First-principles data

| formula | symmetry | method | result |
|---|---|---|---|
| C6H10BrNO2 | P-1, No. 2 | HSE06+D3 | calculated density 1.809 g/cm3; average nearest-neighbour interatomic distance 1.171 Å; lattice parameter a 5.925 Å; b-axis lattice constant 6.436 Å; lattice parameter c 11.54 Å; mean first-shell distance at the Br site 1.975 Å |
| GeNi3S4 | Pmm2, No. 25 | r2SCAN | calculated density 4.710 g/cm3; average nearest-neighbour interatomic distance 2.180 Å |
| Al5Cu4Ru | C2/m, No. 12 | r2SCAN | calculated density 5.827 g/cm3; average nearest-neighbour interatomic distance 2.462 Å; lattice parameter a 12.08 Å; b-axis lattice constant 4.038 Å; lattice parameter c 6.798 Å; β (conventional cell) 122.6 degrees |
| AlB5N4Sb2 | R3, No. 146 | r2SCAN | calculated density 4.766 g/cm3; average nearest-neighbour interatomic distance 1.694 Å; lattice parameter a 5.236 Å; lattice parameter c 16.75 Å; mean first-shell distance at the Sb site 2.249 Å |
| CdMg4S3Te2 | Imm2 | r2SCAN | calculated density 3.451 g/cm3; average nearest-neighbour interatomic distance 2.547 Å; lattice parameter a 4.279 Å; b-axis lattice constant 4.287 Å; lattice parameter c 29.43 Å; average distance from the Mg site to its 4 nearest neighbors 2.584 Å |
| Sc4PtAg2Ga | R-3m | r2SCAN | calculated density 7.221 g/cm3; average nearest-neighbour interatomic distance 2.861 Å; lattice parameter a 4.756 Å; lattice parameter c 23.25 Å; average distance from the Ag site to its 14 nearest neighbors 3.106 Å |
| PbS3Sn2 | Immm, No. 71 | r2SCAN | calculated density 5.937 g/cm3; average nearest-neighbour interatomic distance 2.901 Å; lattice parameter a 4.144 Å; b-axis lattice constant 5.867 Å; lattice parameter c 12.44 Å; average distance from the S site to its 6 nearest neighbors 2.933 Å |
| AlNbCN | P-6m2 | r2SCAN | calculated density 6.085 g/cm3; average nearest-neighbour interatomic distance 2.124 Å; lattice parameter a 3.000 Å; lattice parameter c 10.21 Å; average distance from the Al site to its 6 nearest neighbors 2.101 Å |